Computed values

At the PBE+D3(BJ) level, ordered SnS1.5Se0.5 (space group Cm) (remark: doubtful) shows a hole mass (harmonic mean over directions) of 0.896 m_e.

At the GGA-PBEsol level, β-cristobalite silicon dioxide (space group I-42d) shows a lattice constant a of 5.004 Å, a lattice constant c of 7.351 Å, a density of 2.168 g/cm³, a mean distance to the nearest neighbour of 1.621 Å and a mean distance from Si to its 4 nearest neighbours of 1.621 Å. As measured, SiO2 (I-42d) has a = 5.07, c = 7.17 Å (β-cristobalite). As measured, SiO2 (amorphous, fused quartz fiber) has a density of 2.2 g/cm³.

According to GGA-PBEsol, Ba4O3S (space group Pm-3m) has a density of 5.440 g/cm³, a mean distance to the nearest neighbour of 2.885 Å, a lattice constant a of 5.770 Å, a mean distance from O to its 6 nearest neighbours of 2.885 Å and a mean distance from S to its 6 nearest neighbours of 2.885 Å.

According to GGA-PBEsol, hexagonal close-packed lutetium(0001) surface (thickness t = 16.4 Å) (remark: doubtful: it includes the strain energy of another functional's geometry) has a surface energy of 1.29 J/m².

At the GGA-PBEsol level, Cl substituting for Se in Cd3SeTe2 (space group I-4m2) (11.1% Cl) shows a lattice constant a of 4.527 Å, a lattice constant c of 19.01 Å, a mean distance from the doped site to its 4 nearest neighbours of 2.817 Å and a change in volume per atom of 0.705 %.

At the HSE06@PBE level, the (100) surface of rutile GeO2 (space group P42/mnm) (11.1 Å film) shows a calculated smallest direct gap of 3.736 eV. In experiments on bulk GeO2 (rutile, P42/mnm), the band gap is 4.68 eV.

According to GGA-PBEsol, Be2CdHgS4(11-20) surface (space group P3m1) (thickness t = 9.3 Å) has an electron affinity of 4.05 eV.

At the GGA-PBE level, a neutral W vacancy in MoW2N3 (space group R32) (24-atom cell) shows a density of states within about 0.4 eV of the Fermi level of 0.451 states/eV per atom.